{"formula": "intermetallic Na4Li8Sn3Bi", "sg": "Pm-3m, No. 221", "xc": "DFT (r2SCAN)", "crystallographic density D_x [g/cm^3]": 3.59, "formation energy with respect to competing phases [meV atom⁻¹]": 34, "energy of cohesion [eV/atom]": 2.21, "total DOS at the Fermi energy [per eV per atom]": 0.34}
{"formula": "2H-NbS2", "sg": "P63/mmc", "case": "start: r²SCAN", "xc": "G₀W₀@r²SCAN", "electron λ_inel (5 eV, G₀W₀) [nm]": 0.4}
{"formula": "chalcopyrite AgAlS2", "sg": "I-42d, No. 122", "xc": "hybrid DFT (HSE06)", "calculated band gap E_g [eV]": 3.14, "lab value": "band gap = 3.13 eV (chalcopyrite)"}
{"formula": "(110) KGeNbO5 surface", "sg": "P-1, No. 2", "xc": "r²SCAN+rVV10", "valence band maximum below the vacuum level [eV]": 6.17}
{"formula": "Mg30CoTiO32", "sg": "P4/mmm", "xc": "r²SCAN+U", "shear modulus [GPa]": 129, "modulus of elasticity in tension [GPa]": 307}
{"formula": "SnSi7N10", "sg": "P21/m, No. 11", "case": "temperature: 300", "xc": "Boltzmann equation in r²SCAN", "average lattice thermal conductivity at 300 K from the Boltzmann transport equation with r2SCAN [W m-1 K-1]": 36.97, "mode-averaged phonon linewidth normalized by frequency at 300 K with the r2SCAN meta-GGA [%]": 0.4, "r2SCAN BTE coherent share of κ_lat at 300 K [%]": 0.92}
{"formula": "ZrNb2", "sg": "P-3m1", "case": "spin-orbit: if heavy", "xc": "linear response in r²SCAN", "dimensionless e-ph coupling constant": 1.68}
{"formula": "InAl4Bi2Sb3", "sg": "R3m", "xc": "r²SCAN+rVV10", "calculated band gap E_g [eV]": 0.67}
{"formula": "TcBe", "sg": "Pmma", "xc": "DFT (PBEsol)", "K_0 [GPa]": 205}
{"formula": "Sc2Ta2C3N", "sg": "R-3m", "xc": "DFT (r2SCAN)", "volume [A^3/atom]": 11.5}
{"formula": "lithium vanadium sulfide LiVS2", "sg": "P31m, No. 157", "xc": "DFT (r2SCAN)", "phonon mean-free-path at a normalised accumulated thermal conductivity of 0.5 at 300 K (Peierls–Boltzmann equation, r²SCAN) [nm]": 17.2, "τ_4ph⁻¹/τ_tot⁻¹ for heat-carrying modes (r2SCAN-BTE, T = 300 K) [%]": 11.9}
{"formula": "(211) 3C-Ag surface", "xc": "DFT (r2SCAN)", "electron work function [eV]": 4.19, "lab value": "Ag (Fm-3m): work function = 4.7 eV (photoelectric)"}